With HSE06 on r2SCAN geometries, we obtain for a Ga atom (bonded to 4 O; 3.73 Å from the defect) at an O vacancy holding one H (charge +1; as H on metal; the missing O was bonded to 1 Ga and 2 Zn; nearest metals Ga at 1.7 Å, Zn at 2.0 Å, Ga at 3.0 Å, Zn at 3.1 Å and Ga at 3.7 Å) in low-density amorphous InGaZnO₄ (5.53 g/cm³) (remark: such values missed their lab check; a learned potential made the glass) a ⁷¹Ga NMR quadrupolar coupling parameter C_Q of -17.8 MHz. With HSE06-D3(BJ)//r2SCAN+rVV10, we obtain for the reaction Ru(chd)(CO)3 → Ru(chd)(CO)2* + CO (Ru(chd)(CO)3 = tricarbonyl(1,3-cyclohexadiene)ruthenium) at a full inhibitor layer of (dimethylamino)trimethylsilane (bound by SiMe3(NMe2) + H* → SiC3H9* + C2H7N; 2.8 per nm²) on a-SiO₂ with an OH site density of 4.1 sites/nm² (supercell area of 1.45 nm²) (remark: not checked against measurements; a product has no bond to the surface, and might desorb; one patch of a glass that a learned potential made; the slab has a lower form) a ΔE_rxn (separated reactants → separated products) of 1.52 eV.